Calculated properties

r2SCAN run on CaBe2Ge2-type Ir₂YSi₂, DFT-r2SCAN optimised crystal structure finished: product ρλ of resistivity and mean free path (constant mean free path, along a) = 11.9 ×10⁻¹⁶ Ω m², product ρλ of resistivity and mean free path (constant mean free path, along c) = 43.7 ×10⁻¹⁶ Ω m², product ρλ of resistivity and mean free path (constant mean free path, from the conductivity's mean over directions) = 15.7 ×10⁻¹⁶ Ω m²
LAK run on LuRuB2 in Pnma, r2SCAN structure, axes b < a < c finished: product ρλ of resistivity and mean free path (constant mean free path, along a) = 24.4 ×10⁻¹⁶ Ω m², product ρλ of resistivity and mean free path (constant mean free path, along b) = 20.2 ×10⁻¹⁶ Ω m², product ρλ of resistivity and mean free path (constant mean free path, along c) = 22.7 ×10⁻¹⁶ Ω m², product ρλ of resistivity and mean free path (constant mean free path, from the conductivity's mean over directions) = 22.3 ×10⁻¹⁶ Ω m²
HSE06 run on Ca3Ni7B2 in R-3m, r2SCAN structure finished: product ρλ of resistivity and mean free path (constant mean free path, along a) = 44.2 ×10⁻¹⁶ Ω m², product ρλ of resistivity and mean free path (constant mean free path, along c) = 28.8 ×10⁻¹⁶ Ω m², product ρλ of resistivity and mean free path (constant mean free path, from the conductivity's mean over directions) = 37.5 ×10⁻¹⁶ Ω m²
r2SCAN run on molybdenum rhodium phosphide MoRhP in Pnma, orthorhombic, r2SCAN-relaxed structure, b < a < c finished: product ρλ of resistivity and mean free path (constant mean free path, along a) = 34.4 ×10⁻¹⁶ Ω m², product ρλ of resistivity and mean free path (constant mean free path, along b) = 17.2 ×10⁻¹⁶ Ω m², product ρλ of resistivity and mean free path (constant mean free path, along c) = 43.8 ×10⁻¹⁶ Ω m², product ρλ of resistivity and mean free path (constant mean free path, from the conductivity's mean over directions) = 27.3 ×10⁻¹⁶ Ω m²
r2SCAN run on Y-Au compound Y₃Au₂ in P4/mbm, tetragonal, DFT-r2SCAN optimised crystal structure finished: product ρλ of resistivity and mean free path (constant mean free path, along a) = 26.3 ×10⁻¹⁶ Ω m², product ρλ of resistivity and mean free path (constant mean free path, along c) = 19.7 ×10⁻¹⁶ Ω m², product ρλ of resistivity and mean free path (constant mean free path, from the conductivity's mean over directions) = 23.6 ×10⁻¹⁶ Ω m²
PBEsol run on La3Pt2 in R-3, r2SCAN structure finished: product ρλ of resistivity and mean free path (constant mean free path, along a) = 27.1 ×10⁻¹⁶ Ω m², product ρλ of resistivity and mean free path (constant mean free path, along c) = 26.5 ×10⁻¹⁶ Ω m², product ρλ of resistivity and mean free path (constant mean free path, from the conductivity's mean over directions) = 26.9 ×10⁻¹⁶ Ω m²
r2SCAN run on A15 triniobium aluminide in Pm3̄n, cubic (remark: not checked against measurements; the phonons aren't converged; the lattice has imaginary phonons at 295 K in one or more functionals) finished: product ρλ of resistivity and mean free path (constant mean free path) = 7.54 ×10⁻¹⁶ Ω m²
r2SCAN run on Mg-Tl compound Mg₂Tl in P6̄2m, hexagonal, DFT-r2SCAN optimised crystal structure finished: product ρλ of resistivity and mean free path (constant mean free path, along a) = 19.9 ×10⁻¹⁶ Ω m², product ρλ of resistivity and mean free path (constant mean free path, along c) = 11.3 ×10⁻¹⁶ Ω m², product ρλ of resistivity and mean free path (constant mean free path, from the conductivity's mean over directions) = 15.9 ×10⁻¹⁶ Ω m²
r2SCAN run on V₂CAs MAX phase, DFT-r2SCAN optimised crystal structure finished: product ρλ of resistivity and mean free path (constant mean free path, along a) = 13.6 ×10⁻¹⁶ Ω m², product ρλ of resistivity and mean free path (constant mean free path, along c) = 8.75 ×10⁻¹⁶ Ω m², product ρλ of resistivity and mean free path (constant mean free path, from the conductivity's mean over directions) = 11.5 ×10⁻¹⁶ Ω m²
PBEsol run on AuCu3-type In₃Y (remark: not checked against measurements) finished: product ρλ of resistivity and mean free path (constant mean free path) = 11.1 ×10⁻¹⁶ Ω m²
r2SCAN run on rutile-type osmium dioxide, DFT-r2SCAN optimised crystal structure finished: product ρλ of resistivity and mean free path (constant mean free path, along a) = 15.6 ×10⁻¹⁶ Ω m², product ρλ of resistivity and mean free path (constant mean free path, along c) = 19.3 ×10⁻¹⁶ Ω m², product ρλ of resistivity and mean free path (constant mean free path, from the conductivity's mean over directions) = 16.7 ×10⁻¹⁶ Ω m²
PBEsol run on Ca-Zn-Sn compound CaZnSn in P6₃/mmc, hexagonal, DFT-r2SCAN optimised crystal structure finished: product ρλ of resistivity and mean free path (constant mean free path, along a) = 57.6 ×10⁻¹⁶ Ω m², product ρλ of resistivity and mean free path (constant mean free path, along c) = 188 ×10⁻¹⁶ Ω m², product ρλ of resistivity and mean free path (constant mean free path, from the conductivity's mean over directions) = 74.9 ×10⁻¹⁶ Ω m²
PBEsol run on LaOs2Si2 in I4/mmm (remark: not checked against measurements) finished: product ρλ of resistivity and mean free path (constant mean free path, along a) = 19.6 ×10⁻¹⁶ Ω m², product ρλ of resistivity and mean free path (constant mean free path, along c) = 9.00 ×10⁻¹⁶ Ω m², product ρλ of resistivity and mean free path (constant mean free path, averaged over directions) = 14.1 ×10⁻¹⁶ Ω m²
HSE06 run on TiSi2-type titanium digermanide, r2SCAN-relaxed structure, a < b < c finished: product ρλ of resistivity and mean free path (constant mean free path, along a) = 13.4 ×10⁻¹⁶ Ω m², product ρλ of resistivity and mean free path (constant mean free path, along b) = 15.3 ×10⁻¹⁶ Ω m², product ρλ of resistivity and mean free path (constant mean free path, along c) = 15.4 ×10⁻¹⁶ Ω m², product ρλ of resistivity and mean free path (constant mean free path, from the conductivity's mean over directions) = 14.6 ×10⁻¹⁶ Ω m²
r2SCAN run on B2 TiRh in Pm-3m (remark: not checked against measurements; the phonons aren't converged; the lattice has imaginary phonons at 295 K in one or more functionals) finished: product ρλ of resistivity and mean free path (constant mean free path) = 5.36 ×10⁻¹⁶ Ω m²
r2SCAN run on Nb3Ru5B2 in P4/mbm, r2SCAN structure finished: product ρλ of resistivity and mean free path (constant mean free path, along a) = 88.0 ×10⁻¹⁶ Ω m², product ρλ of resistivity and mean free path (constant mean free path, along c) = 13.9 ×10⁻¹⁶ Ω m², product ρλ of resistivity and mean free path (constant mean free path, from the conductivity's mean over directions) = 31.7 ×10⁻¹⁶ Ω m²